Simulation summary

N in place of one Al atom 4.2 Å below the Al/Ni-terminated NiAl(110) surface, N relaxes off the site | RPBE on rescaled rev-vdW-DF2 geometries (remark: the same calculation in rev-vdW-DF2 missed its lab check on pure metals) | substitutional impurity formation energy (μ_N set by gaseous NH3 minus 3/2 H2, μ_Al by bulk solid Al): 4.58 eV
Mn-doped stepped Mo(321) (one substitutional dopant in the top plane) | r2SCAN+rVV10 on rescaled rev-vdW-DF2 geometries (remark: the same calculation in rev-vdW-DF2 missed its lab check on pure metals) | substitution energy E_sub (references: gas-phase Mn atom, bulk solid Mo): -3.87 eV
P substituting for one Al atom at a depth of 4.9 Å in Al/Sc-terminated Al3Sc(111) | rev-vdW-DF2 (remark: this method missed its lab check on pure metals) | substitutional impurity formation energy (μ_P set by gaseous PH3 minus 3/2 H2, μ_Al by bulk solid Al): -0.39 eV
substitutional Ru at the Mo site 3.1 Å below the Si-terminated (112) surface of tetragonal MoSi2 | r2SCAN+rVV10 on rescaled rev-vdW-DF2 geometries (remark: the same calculation in rev-vdW-DF2 missed its lab check on pure metals) | ΔE_sub (Ru from Ru(s), Mo to Mo(s)): -0.07 eV | segregation energy ΔE_seg referenced to a like site 5.0 Å beneath the surface (negative values favour this site): -0.15 eV
substitutional Sb at a site 1.5 Å below the W(100) surface | RPBE on rescaled rev-vdW-DF2 geometries (remark: the same calculation in rev-vdW-DF2 missed its lab check on pure metals) | substitutional impurity formation energy (μ_Sb set by gaseous SbH3 minus 3/2 H2, μ_W by bulk solid W): 0.86 eV | segregation energy ΔE_seg referenced to a like site 4.6 Å beneath the surface (negative values favour this site): -0.73 eV
S-doped stepped Rh(211) (one substitutional dopant in the top plane) | r2SCAN+rVV10 on rescaled rev-vdW-DF2 geometries (remark: the same calculation in rev-vdW-DF2 missed its lab check on pure metals; the slab may have a lower magnetic state) | incorporation energy of S in place of Rh (vs. gaseous H2S less H2 for S, crystalline Rh for the removed atom): -1.98 eV
RuAl(100) slab with one Ge atom substituted at the Ru site 1.3 Å below its Al-terminated surface | BEEF-vdW on rescaled rev-vdW-DF2 geometries (remark: the same calculation in rev-vdW-DF2 missed its lab check on pure metals; metastable, as the impurity lies lower away from the site) | ΔE_sub (Ge from Ge(s), Ru to Ru(s)): 1.93 eV | segregation energy ΔE_seg referenced to a like site 4.3 Å beneath the surface (negative values favour this site): 0.94 eV
single Sb_Si defect 0.4 Å beneath the Si-terminated ZrSi2(021) surface, axes c < a < b | rev-vdW-DF2 (remark: this method missed its lab check on pure metals) | substitutional impurity formation energy (μ_Sb set by gaseous SbH3 minus 3/2 H2, μ_Si by bulk solid Si): -2.41 eV | segregation energy ΔE_seg referenced to a like site 5.3 Å beneath the surface (negative values favour this site): -1.47 eV
single As_Si defect 0.4 Å beneath the Si-terminated TaSi2(10-12) surface | rev-vdW-DF2 (remark: this method missed its lab check on pure metals) | substitutional impurity formation energy (μ_As set by gaseous AsH3 minus 3/2 H2, μ_Si by bulk solid Si): -1.60 eV | segregation energy ΔE_seg referenced to a like site 4.2 Å beneath the surface (negative values favour this site): -1.23 eV
Ti in place of one Si atom 3.8 Å below the Co/Si-terminated CoSi2(110) surface | RPBE on rescaled rev-vdW-DF2 geometries (remark: the same calculation in rev-vdW-DF2 missed its lab check on pure metals) | ΔE_sub (Ti from Ti(s), Si to Si(s)): -0.26 eV
Co in place of one Ta atom in the top plane of the Ta(110) surface | rev-vdW-DF2 (remark: this method missed its lab check on pure metals; a lower magnetic state may have been missed) | substitution energy E_sub (Co from FM bulk Co, Ta to bulk Ta): -0.25 eV
C in place of one Al atom 2.3 Å below the Al-terminated θ-CuAl2(001) surface, C relaxes off the site | BEEF-vdW on rescaled rev-vdW-DF2 geometries (remark: the same calculation in rev-vdW-DF2 missed its lab check on pure metals; a whole plane shifted sideways, so it may depend on the slab's size; metastable, as a structure with a displaced host atom lies lower) | energy cost of replacing one aluminum atom by carbon, relative to gaseous CH4 less 2 H2 and to solid aluminum: 3.54 eV | segregation energy ΔE_seg referenced to a like site 4.7 Å beneath the surface (negative values favour this site): -0.09 eV
In-doped stepped Ir(211) (one substitutional dopant in the top plane) | RPBE on rescaled rev-vdW-DF2 geometries (remark: the same calculation in rev-vdW-DF2 missed its lab check on pure metals) | substitutional impurity formation energy (μ_In set by gaseous InH3 minus 3/2 H2, μ_Ir by bulk solid Ir): -3.46 eV | segregation energy ΔE_seg referenced to a like site 4.6 Å beneath the surface (negative values favour this site): -2.65 eV
W in place of one Si atom in the top plane of the Si-terminated MnP-type RhSi(011) surface, axes b < a < c | rev-vdW-DF2 (remark: this method missed its lab check on pure metals; magnetic, but relaxed without spin) | ΔE_sub (W from W(s), Si to Si(s)): 3.67 eV
Si-terminated C54 TiSi2(111) slab with Ti substituted at one Si site 4.4 Å below the surface, a < b < c setting | RPBE on rescaled rev-vdW-DF2 geometries (remark: the same calculation in rev-vdW-DF2 missed its lab check on pure metals; the clean surface is partly reconstructed) | ΔE_sub (Ti from Ti(s), Si to Si(s)): 0.78 eV
Sb in place of one Cu atom 1.8 Å below the Cu(100) surface | RPBE on rescaled rev-vdW-DF2 geometries (remark: the same calculation in rev-vdW-DF2 missed its lab check on pure metals; metastable, as a structure with a displaced host atom lies lower) | substitutional impurity formation energy (μ_Sb set by gaseous SbH3 minus 3/2 H2, μ_Cu by bulk solid Cu): -0.27 eV | segregation energy ΔE_seg referenced to a like site 5.4 Å beneath the surface (negative values favour this site): 0.24 eV
substitutional Ge at the Si site 3.3 Å below the Ni/Si-terminated NiSi(010) surface, lattice parameters b < a < c | rev-vdW-DF2 (remark: this method missed its lab check on pure metals) | ΔE_sub (Ge from Ge(s), Si to Si(s)): 0.46 eV | segregation energy ΔE_seg referenced to a like site 5.0 Å beneath the surface (negative values favour this site): -0.02 eV
one molybdenum atom incorporated in delta-phase Ni2Si at the silicon lattice site 3.1 Å below the (100) surface terminated by nickel, lattice parameters b < a < c | RPBE on rescaled rev-vdW-DF2 geometries (remark: the same calculation in rev-vdW-DF2 missed its lab check on pure metals; the clean slab may be magnetic) | ΔE_sub (Mo from Mo(s), Si to Si(s)): 2.73 eV
substitutional Hf at a site 0.7 Å below the Ru(10-10) surface | BEEF-vdW on rescaled rev-vdW-DF2 geometries (remark: the same calculation in rev-vdW-DF2 missed its lab check on pure metals) | ΔE_sub (Hf from Hf(s), Ru to Ru(s)): -1.52 eV | segregation energy ΔE_seg referenced to a like site 4.6 Å beneath the surface (negative values favour this site): -0.76 eV
Mo in place of one Ru atom 2.2 Å below the Ru/Si-terminated CsCl-type RuSi(110) surface | rev-vdW-DF2 (remark: this method missed its lab check on pure metals) | ΔE_sub (Mo from Mo(s), Ru to Ru(s)): 1.41 eV | segregation energy ΔE_seg referenced to a like site 4.2 Å beneath the surface (negative values favour this site): 0.31 eV
P in place of one N atom in the top plane of the TiN(100) surface, P displaced from the lattice site after relaxation | RPBE on rescaled rev-vdW-DF2 geometries (remark: the same calculation in rev-vdW-DF2 missed its lab check on pure metals) | substitution energy (P taken from gaseous PH3 minus 3/2 H2, N returned to gaseous NH3 minus 3/2 H2): -0.39 eV | segregation energy ΔE_seg referenced to a like site 4.3 Å beneath the surface (negative values favour this site): -3.51 eV
B in place of one Nb atom 0.7 Å below the Si-terminated NbSi2(10-12) surface, B relaxes off the site | r2SCAN+rVV10 on rescaled rev-vdW-DF2 geometries (remark: the same calculation in rev-vdW-DF2 missed its lab check on pure metals; metastable, as the impurity lies over 1 eV lower away from the site) | substitutional impurity formation energy (μ_B set by gaseous BH3 minus 3/2 H2, μ_Nb by bulk solid Nb): 2.40 eV
Ti substituting for one Co atom at a depth of 4.3 Å in Co/Si-terminated CoSi(100) | RPBE on rescaled rev-vdW-DF2 geometries (remark: the same calculation in rev-vdW-DF2 missed its lab check on pure metals; the clean slab may be magnetic) | reaction energy for substituting Ti for Co, consuming solid Ti and forming ferromagnetic solid Co: 1.39 eV
substitutional O at the W site 1.2 Å below the Si-terminated (112) surface of tetragonal WSi2, O displaced from the lattice site after relaxation | RPBE on rescaled rev-vdW-DF2 geometries (remark: the same calculation in rev-vdW-DF2 missed its lab check on pure metals; metastable, as the impurity lies lower away from the site) | incorporation energy of O in place of W (vs. gaseous H2O less H2 for O, crystalline W for the removed atom): 2.08 eV | segregation energy ΔE_seg referenced to a like site 5.1 Å beneath the surface (negative values favour this site): -1.53 eV
Mo3Si(110) slab with one Cu atom substituted at the Mo site 2.4 Å below its Si-terminated surface | RPBE on rescaled rev-vdW-DF2 geometries (remark: the same calculation in rev-vdW-DF2 missed its lab check on pure metals) | ΔE_sub (Cu from Cu(s), Mo to Mo(s)): 1.34 eV | segregation energy ΔE_seg referenced to a like site 4.1 Å beneath the surface (negative values favour this site): -0.36 eV
NiSi2(111) slab with one Mg atom substituted at the Ni site 3.8 Å below its Si-terminated surface | r2SCAN+rVV10 on rescaled rev-vdW-DF2 geometries (remark: the same calculation in rev-vdW-DF2 missed its lab check on pure metals; metastable, as a structure with a displaced host atom lies lower) | reaction energy for substituting Mg for Ni, consuming solid Mg and forming ferromagnetic solid Ni: 4.43 eV